Simulation summary

LAK on r²SCAN geometries gives a Ga atom (bonded to 4 O; 3.29 Å from the defect) at an O vacancy (charge 0; the missing O was bonded to 2 In, 1 Ga and 1 Zn; nearest metals In at 1.8 Å, Zn at 1.9 Å, Ga at 2.2 Å, In at 2.7 Å and Zn at 3.2 Å) in a-InGaZnO4 (remark: such values missed their lab check; a learned potential made the glass) a quadrupole coupling C_Q of ⁷¹Ga of 20.9 MHz.